Task: estimate the r²SCAN+D3(BJ) result for CsKZrF6 (No. 149).
Answer: computed lowest direct band-gap energy E_dir 7.685 eV